DFT results

EtCOOH adsorbed on bare cubic TaN(100), distorted (not dissociated, surface concentration 0.65E14 cm-2) was studied in rev-vdW-DF2 (remark: the thin slab distorts; the surface is metastable, as it has a lower form; at best metastable, as a reacted form is lower in r2SCAN+rVV10), where its d_min(O_ads-Ta_surf) equals 2.10 Å.
atomic oxygen adsorbed on the clean (110) facet of Ta (adsorbate loading of 0.81 per nm²) was studied in rev-vdW-DF2, where its d_min(O_ads-Ta_surf) equals 2.04 Å.
H2O adsorbed on the clean TaC(100) surface (not dissociated, surface concentration 0.78E14 cm-2) was studied in r2SCAN+rVV10, where its d_min(O_ads-Ta_surf) equals 2.34 Å and its maximum change in O–H bond length upon adsorption equals 0.008 Å.